Simulation summary

[r²SCAN+rVV10] CdZn4Se2Te3 (space group No. 8), Sb on the Te site (Sb_Te) (next to 3 Cd and 1 Zn), on 1 of 9 sublattice sites (remark: doubtful: the moment doesn't fit the electron count, so bands are partly filled on this k-mesh): total spin moment ms of the cell = 0.556 μB, maximum site-projected spin moment = 0.123 μB
[r2SCAN] GeSi2N4 (space group No. 11), Ga on the Si site (Ga_Si) (site 2 of 2), Ga doping level: 12.5%: total spin moment ms of the cell = 0.976 μB, maximum site-projected spin moment = 0.327 μB